Computed values

* low-density a-InGaZnO4 (ρ = 4.75 g/cm³), O atom (neighbours Zn at 1.92 Å (which has 4 O), In at 2.01 Å (5 O), In at 2.19 Å (2 O); 3.15 Å from the defect) at an O vacancy holding one H (charge -1; as H on metal; the missing O was bonded to 2 In and 1 Ga; nearest metals Ga at 1.9 Å, In at 2.0 Å, In at 3.1 Å, Zn at 3.1 Å and In at 3.8 Å): HSE06 on r2SCAN geometries (remark: such values missed their lab check; a learned potential made the glass; it may ionize in a larger cell; metals trap two of the electrons, and in HSE06 such forms are almost never as stable as charge +1) quadrupole coupling C_Q of ¹⁷O 4.92 MHz, field-gradient asymmetry η 0.70